Simulation summary

We ran HSE on a (0001) thin film of Pd$_3$Cu (film thickness ~9 Å) and found that its density of electronic states g(E) within roughly 0.2 eV on either side of the Fermi level is 0.623 states/eV per atom. When the (100) surface of LaRhPdIn2 in P4/nmm (9.1 Å film) is calculated with r2SCAN+rVV10, the density of electronic states g(E) within roughly 0.2 eV on either side of the Fermi level is 0.576 states/eV per atom. When GdPdIn in P-62m is calculated with GGA-PBEsol, the density of electronic states g(E) within roughly 0.2 eV on either side of the Fermi level is 0.735 states/eV per atom, the spin polarisation in the vicinity of the Fermi level is -7.61 % and the largest local spin magnetic moment μ$_{spin}$ is 7.010 μB. When a (0001) thin film of MgGa$_2$ (thickness ≈ 10 Å, Sn substituted for the outermost Ga) is calculated with HSE, the density of electronic states g(E) within roughly 0.2 eV on either side of the Fermi level is 0.302 states/eV per atom. When the (010) facet of monoclinic LaRhSi$_2$ in P2$_1$/m, #11 (thickness t = 8.2 Å) is calculated with optB88-vdW, the density of electronic states g(E) within roughly 0.2 eV on either side of the Fermi level is 0.611 states/eV per atom. We ran GGA-PBEsol on rhombohedral InGeTe$_2$ in R$\bar{3}$m, #166 and found that its density of electronic states g(E) within roughly 0.2 eV on either side of the Fermi level is 0.405 states/eV per atom and its average v$_F$ is 7.609 10⁵ m/s. We ran GGA-PBEsol on the (100) facet of tetragonal PtNi$_8$ in I4/mmm, #139 (thickness t = 15.0 Å) and found that its density of electronic states g(E) within roughly 0.2 eV on either side of the Fermi level is 1.694 states/eV per atom, its spin polarisation in the vicinity of the Fermi level is -74.65 % and its largest local spin magnetic moment μ$_{spin}$ is 0.782 μB. When the (10$\bar{1}$0) facet of hexagonal LaRuIn in P$\bar{6}$2m, #189 (thickness t = 6.4 Å) is calculated with HSE, the density of electronic states g(E) within roughly 0.2 eV on either side of the Fermi level is 0.298 states/eV per atom. When the (11$\bar{2}$0) facet of hexagonal CoWP$_2$ in P6$_3$/mmc, #194 (thickness t = 6.5 Å) is calculated with GGA-PBEsol (remark: doubtful), the density of electronic states g(E) within roughly 0.2 eV on either side of the Fermi level is 0.767 states/eV per atom. We ran rev-vdW-DF2 on the (010) facet of monoclinic TiAl$_5$ in C2/m, #12 (thickness t = 4.3 Å) and found that its density of electronic states g(E) within roughly 0.2 eV on either side of the Fermi level is 0.442 states/eV per atom. We ran rMS-RPBEl on the (110) facet of tetragonal Sc$_2$AsSb in P4/mmm, #123 (thickness t = 11.2 Å) and found that its density of electronic states g(E) within roughly 0.2 eV on either side of the Fermi level is 0.077 states/eV per atom. We ran OFR2 on W4Mo2C3 in Cm and found that its density of electronic states g(E) within roughly 0.2 eV on either side of the Fermi level is 0.601 states/eV per atom. When the (100) facet of tetragonal TaNb$_5$W$_2$ in I4/mmm, #139 (thickness t = 6.9 Å) is calculated with HSE, the density of electronic states g(E) within roughly 0.2 eV on either side of the Fermi level is 0.895 states/eV per atom. When the (110) facet of tetragonal W$_3$GeSi$_5$ in I4mm, #107 (thickness t = 6.8 Å) is calculated with N12, the density of electronic states g(E) within roughly 0.2 eV on either side of the Fermi level is 0.672 states/eV per atom. When the (100) facet of tetragonal SrYGa$_4$ in I$\bar{4}$m2, #119 (thickness t = 6.3 Å) is calculated with GGA-PBEsol, the density of electronic states g(E) within roughly 0.2 eV on either side of the Fermi level is 0.790 states/eV per atom. When the (110) surface of Ti3ZnAl in Cmcm (7.6 Å film) is calculated with HSE, the density of electronic states g(E) within roughly 0.2 eV on either side of the Fermi level is 0.720 states/eV per atom. When the (10-10) surface of Ca3NiAl3Si2 in P-62m (5.9 Å film) is calculated with BLYP, the density of electronic states g(E) within roughly 0.2 eV on either side of the Fermi level is 1.114 states/eV per atom. When the (101) facet of tetragonal Sc$_3$Ni$_2$Ga in P4/mmm, #123 (thickness t = 12.0 Å) is calculated with r²SCAN, the density of electronic states g(E) within roughly 0.2 eV on either side of the Fermi level is 0.581 states/eV per atom. When the (0001) facet of rhombohedral IrCo$_2$Al$_4$ in R$\bar{3}$m, #166 (thickness t = 19.4 Å) is calculated with vdW-DF, the density of electronic states g(E) within roughly 0.2 eV on either side of the Fermi level is 0.635 states/eV per atom. When the (111) facet of cubic TiRh$_3$ in Pm$\bar{3}$m, #221 (thickness t = 13.2 Å) is calculated with LDA, the density of electronic states g(E) within roughly 0.2 eV on either side of the Fermi level is 1.050 states/eV per atom. When the (100) facet of triclinic Pt$_2$Cu$_{13}$ in P$\bar{1}$, #2 (thickness t = 10.6 Å) is calculated with SG4, the density of electronic states g(E) within roughly 0.2 eV on either side of the Fermi level is 0.369 states/eV per atom. We ran GGA-PBEsol on the (010) facet of monoclinic La$_4$AuBr$_5$ in C2/m, #12 (thickness t = 4.1 Å) and found that its density of electronic states g(E) within roughly 0.2 eV on either side of the Fermi level is 0.664 states/eV per atom. When the (10$\bar{1}$0) facet of hexagonal ScPdGa in P$\bar{6}$2m, #189 (thickness t = 12.6 Å) is calculated with r²SCAN, the density of electronic states g(E) within roughly 0.2 eV on either side of the Fermi level is 0.600 states/eV per atom. We ran GGA-PBEsol on the (0001) surface of Mg3Pd4Al2 in P-3m1 (8.4 Å film) and found that its density of electronic states g(E) within roughly 0.2 eV on either side of the Fermi level is 0.346 states/eV per atom. We ran r²SCAN on ZrRuPdGa in I-4m2 and found that its density of electronic states g(E) within roughly 0.2 eV on either side of the Fermi level is 0.281 states/eV per atom and its average v$_F$ is 6.697 10⁵ m/s. When a (001) thin film of La$_3$Ag$_2$Al$_4$ (around 8 Å in thickness, indices relative to the ordered structure's axes, outermost Al exchanged for Mg) is calculated with HSE, the density of electronic states g(E) within roughly 0.2 eV on either side of the Fermi level is 0.665 states/eV per atom. When the (100) facet of tetragonal Cu$_4$Zn$_4$Al in I4/mmm, #139 (thickness t = 7.8 Å) is calculated with HSE (remark: doubtful), the density of electronic states g(E) within roughly 0.2 eV on either side of the Fermi level is 0.347 states/eV per atom. We ran r2SCAN+rVV10 on the (101) facet of tetragonal MgTi in P4/nmm, #129 (thickness t = 13.7 Å) and found that its density of electronic states g(E) within roughly 0.2 eV on either side of the Fermi level is 0.686 states/eV per atom. We ran HSE on the (100) surface of LaIrGe2Si in I4mm (8.8 Å film) and found that its density of electronic states g(E) within roughly 0.2 eV on either side of the Fermi level is 0.426 states/eV per atom. When tetragonal SrAu$_2$Ge$_2$ in P4/nmm, #129 is calculated with HSE, the density of electronic states g(E) within roughly 0.2 eV on either side of the Fermi level is 0.359 states/eV per atom. When the (0001) facet of hexagonal CoAl$_3$ in P6$_3$/mmc, #194 (thickness t = 15.0 Å) is calculated with rVV10, the density of electronic states g(E) within roughly 0.2 eV on either side of the Fermi level is 0.513 states/eV per atom. We ran r2SCAN+D3(BJ)-ATM+SOC on the (100) facet of orthorhombic CaPtAl in Pnma, #62 (thickness t = 14.2 Å) and found that its density of electronic states g(E) within roughly 0.2 eV on either side of the Fermi level is 0.544 states/eV per atom.